Simulation summary

- luzonite Ga0.75Al0.25As (#215), substitutional lead on the gallium site (PbGa), atomically ordered alloy: DD-RSH-CAM (remark: spin-orbit coupling matters here, and is left out; this method missed its lab check) transition level above valence band (+1/0) 1.43 eV, transition level below conduction band (+1/0) 0.46 eV, transition level above valence band (0/-1) 1.71 eV, transition level below conduction band (0/-1) 0.18 eV
- interstitial Co in amorphous In2O3, averaged over cells with only the lowest-energy site of each counted: PBEsol on r2SCAN geometries (remark: not checked against measurements; a learned potential made the glass; charge or spin leaves the guest in some cells; an electronic state is unsure; a charge between them is left out, as it didn't stay on the guest; inside a band) transition level above valence band (+3/-1) 1.08 eV
- wurtzite zinc oxide (#186), gallium-vacancy pair (GaZn–VZn), most stable geometry for each charge state: DD-r2SCAN (remark: its two charges lie on unlike sites or axes; not checked against measurements) transition level above valence band (0/-1) 1.30 eV, pressure coefficient of the transition level's height above the valence band (0/-1) -8 meV/GPa, pressure coefficient of the transition level's depth below the conduction band (0/-1) 24 meV/GPa
- rhombohedral LaAlO3 (R-3c), Bi on Al's site: DD-RSH-CAM (remark: spin-orbit coupling matters here, and is left out; r2SCAN misplaces the host's 4f levels; the host's gap may be too wide) transition level above valence band (+2/0) 3.75 eV, transition level below conduction band (+2/0) 2.66 eV
- disilicon dinitride oxide (#36), aluminum-oxygen pair (AlSi–ON), most stable geometry for each charge state: HSEsol (remark: one charge would lose its carrier to a band; not checked against measurements) transition level above valence band (+1/0) 0.00 eV, pressure coefficient of the transition level's height above the valence band (+1/0) 13 meV/GPa, pressure coefficient of the transition level's depth below the conduction band (+1/0) 46 meV/GPa
- bixbyite scandium oxide, titanium interstitial (Ti(i)): DD-RSH-CAM (remark: a lower state may be missing; less sure for a partly filled d or f shell; the host's gap may be too wide; this method missed its lab check) transition level above valence band (+4/+3) 3.13 eV, transition level below conduction band (+4/+3) 4.15 eV, transition level above valence band (+3/+2) 3.97 eV, transition level below conduction band (+3/+2) 3.31 eV, transition level above valence band (+2/+1) 5.39 eV, transition level below conduction band (+2/+1) 1.89 eV
- zinc-blende GaAs (F-43m), Zn on Ga's site next to a vacancy of As, net spin 0 μB at charge 0 and 1 μB at charge -1, in a metastable form at charge 0: HSE06 (remark: one charge is never the lowest (negative U)) transition level above valence band (0/-1) 1.09 eV, transition level below conduction band (0/-1) 0.26 eV
- 4H-SiC (P63mc), Ge on Si's site next to Ti on Si's site, on the hexagonal site of Si and the quasi-cubic site of Si, net spin 0 μB at charge 0 and 1 μB at charge -1: DD-r2SCAN (remark: the pair isn't bound at some charges) transition level above valence band (0/-1) 3.15 eV, transition level below conduction band (0/-1) 0.36 eV
- orthorhombic perovskite lead zirconate (#55), substitutional bismuth on the lead site (BiPb), 4h Wyckoff site, 8 O neighbours, mean distance 2.73 Å: r2SCAN with HSE06 band edges (remark: spin-orbit coupling matters here, and is left out; the carriers may be the host's own; a charge may not be stable; the host's gap is unsure; the carriers probably lie mostly on the host's atoms; this method missed its lab check) transition level above valence band (+3/+1) 0.30 eV, transition level below conduction band (+3/+1) 3.55 eV
- bixbyite indium oxide, substitutional technetium on the indium site (TcIn), indium site having 6 oxygen neighbours, mean distance 2.18 Å, excess of spin-up over spin-down worth 2 μB at charge +2 and 3 μB at charge +1, charge +2 relaxed to a metastable form: HSE06 transition level above valence band (+2/+1) 0.89 eV, transition level below conduction band (+2/+1) 1.72 eV
- interstitial Rh in a-C:H (36 at.% H), averaged over cells with only the lowest-energy site of each counted: PBEsol on r2SCAN geometries (remark: not checked against measurements; the glass is a bond-switching model; charge or spin leaves the guest in some cells; inside a band) transition level above valence band (+1/0) -0.02 eV
- α-alumina (#167), nitrogen interstitial (N(i)), total magnetization (μB): 0 for q = +3, 1 for q = +2: HISS (remark: the same atoms are lower as another defect; this method missed its lab check) transition level above valence band (+3/+2) 1.97 eV, transition level below conduction band (+3/+2) 7.48 eV
- α-germanium, arsenic-phosphorus pair (AsGe–PGe), total magnetization (μB): 0 for q = +2, 1 for q = +1: HSE06 (remark: the pair isn't bound at some charges) transition level above valence band (+2/+1) 0.23 eV, transition level below conduction band (+2/+1) 0.56 eV
- monoclinic ZrO2 (P21/c), N on O's site, on the O site with 3 Zr neighbours at a mean 2.09 Å, net spin 1 μB at charge +4 and 0 μB at charge +3, in a metastable form at charge +4: r2SCAN (remark: it has rearranged away from the named sites; one charge is never the lowest (negative U); the spin is unsure; this method missed its lab check) transition level above valence band (+4/+3) 0.70 eV, transition level below conduction band (+4/+3) 3.45 eV
- an extra Ge atom in amorphous SiOCN with 11% H, mean over cells' lowest sites: PBEsol on r2SCAN geometries (remark: not checked against measurements; the glass is a bond-switching model) transition level above valence band (+2/0) 1.11 eV
- trigonal yttrium oxyfluoride, palladium interstitial (Pd(i)): DD-RSH-CAM (remark: a lower state may be missing; less sure for a partly filled d or f shell; a charge may not be stable; the carriers may be the host's own; the host's gap may be too wide; this method missed its lab check) transition level above valence band (+4/+3) 2.07 eV, transition level below conduction band (+4/+3) 6.46 eV
- substitutional Ru on the Te site in freestanding 2H-MoTe2 monolayer: rev-vdW-DF2 (remark: such values missed their lab check) transition level above valence band (+1/0) -0.38 eV, transition level below conduction band (+1/0) 1.49 eV, transition level relative to the vacuum level (+1/0) -5.46 eV, transition level above valence band (0/-1) 0.85 eV, transition level below conduction band (0/-1) 0.26 eV, transition level relative to the vacuum level (0/-1) -4.23 eV
- Au adatom on a freestanding BiOCl monolayer: r2SCAN+rVV10 with spin–orbit coupling (remark: a shallow level, mostly set by the cell's size; depends on the cell's size; the same atoms are lower as another defect; one charge is never the lowest in HSE06 (negative U); such values missed their lab check) transition level above valence band (+1/0) 2.75 eV, transition level below conduction band (+1/0) 0.09 eV, transition level relative to the vacuum level (+1/0) -4.98 eV
- tausonite (strontium titanate), substitutional iridium on the strontium site (IrSr): r2SCAN with HSE06 band edges (remark: spin-orbit coupling matters here, and is left out; less sure for a partly filled d or f shell; an unsure finite-size correction; the host's gap is unsure) transition level above valence band (+5/+3) 0.79 eV, transition level below conduction band (+5/+3) 2.54 eV
- Al4Sb3As (P-43m), interstitial O, an ordered alloy: DD-RSH-CAM (remark: a lower state may be missing; spin-orbit coupling matters here, and is left out; this method missed its lab check) transition level above valence band (+1/0) 0.13 eV, transition level below conduction band (+1/0) 1.34 eV, transition level above valence band (0/-2) 0.56 eV, transition level below conduction band (0/-2) 0.92 eV
- zircon-type hafnium silicate, substitutional lanthanum on the hafnium site (LaHf), total magnetization (μB): 1 for q = 0, 0 for q = -1: DD-r2SCAN transition level above valence band (0/-1) 1.21 eV, transition level below conduction band (0/-1) 7.38 eV
- rutile MgF2 (P42/mnm), Er on Mg's site: HSE06 (remark: a lower state may be missing; the host's gap may be too narrow; this method missed its lab check; 4f levels left out) transition level above valence band (+1/0) 8.84 eV, transition level below conduction band (+1/0) 0.63 eV
- rutile germanium dioxide, potassium interstitial (K(i)): HSE06 + a hydrogenic model with r2SCAN's band mass (remark: a lower state may be missing; the host's gap may be too narrow; this method missed its lab check) transition level above valence band (+1/0) 3.75 eV, transition level below conduction band (+1/0) 0.02 eV
- monoclinic HfO2 (P21/c), La on Hf's site next to Nb on Hf's site, in its lowest form at each charge: HSE06 (remark: its two charges lie on unlike sites or axes; not checked against measurements) transition level above valence band (0/-1) 4.00 eV, pressure coefficient of the transition level's height above the valence band (0/-1) 9 meV/GPa, pressure coefficient of the transition level's depth below the conduction band (0/-1) -9 meV/GPa
- alpha-arsenic triselenide, substitutional rhodium on the arsenic site (RhAs), 4e site, 3-fold Se coordination, ⟨d⟩ = 2.42 Å: G0W0@r2SCAN + r2SCAN+rVV10 relaxation energies (remark: less sure for a partly filled d or f shell; a charge may not be stable; not converged with the cell's size; not checked against measurements) transition level above valence band (-1/-3) 1.95 eV
- rutile tin dioxide, antimony-zinc pair (SbSn–ZnSn), most stable geometry for each charge state: HSE06 (remark: not checked against measurements) transition level above valence band (+1/0) 0.49 eV, pressure coefficient of the transition level's height above the valence band (+1/0) -4 meV/GPa, pressure coefficient of the transition level's depth below the conduction band (+1/0) 59 meV/GPa
- zinc-blende gallium antimonide (#216), iron interstitial (Fe(i)): r2SCAN+rVV10 with HSE06 band edges (remark: an unsure finite-size correction; a lower state may be missing; spin-orbit coupling matters here, and is left out; less sure for a partly filled d or f shell) transition level above valence band (+1/0) 0.71 eV, transition level below conduction band (+1/0) 0.17 eV
- β-gallium oxide (#12), substitutional rhenium on the gallium site (ReGa), 6-fold O-coordinated Ga site, mean distance 2.00 Å, total magnetic moment 1 μB for q = +3 and 2 μB for q = +2: HSE06 transition level above valence band (+3/+2) 1.10 eV, transition level below conduction band (+3/+2) 3.10 eV
- interstitial Ir in amorphous HfAl2O5, averaged over cells with only the lowest-energy site of each counted: PBEsol on r2SCAN geometries (remark: not checked against measurements; a learned potential made the glass) transition level above valence band (+3/+2) 0.75 eV, transition level above valence band (+2/+1) 1.32 eV, transition level above valence band (+1/-1) 2.76 eV
- ordered Hf0.5Zr0.5O2 (#2), substitutional palladium on the hafnium site (PdHf), atomically ordered alloy: r2SCAN with HSE06 band edges (remark: less sure for a partly filled d or f shell; a charge may not be stable; the host's gap may be too narrow) transition level above valence band (0/-1) 2.44 eV, transition level below conduction band (0/-1) 2.94 eV, transition level above valence band (-1/-2) 2.54 eV, transition level below conduction band (-1/-2) 2.84 eV
- wurtzite aluminum nitride, magnesium-vacancy pair (MgAl–VAl), total magnetic moment 1 μB for q = +1 and 2 μB for q = 0, metastable configuration at q = 0: DD-r2SCAN (remark: one charge is never the lowest (negative U); the same atoms are lower as another defect; the spin is unsure; may be a broken-symmetry spin state) transition level above valence band (+1/0) 0.85 eV, transition level below conduction band (+1/0) 5.80 eV
- sphalerite (zinc sulfide), carbon interstitial (C(i)): HSE06 (remark: a lower state may be missing; a charge may not be stable; the host's gap may be too narrow; this method missed its lab check) transition level above valence band (+3/+2) 0.50 eV, transition level below conduction band (+3/+2) 2.88 eV, transition level above valence band (+2/+1) 0.68 eV, transition level below conduction band (+2/+1) 2.70 eV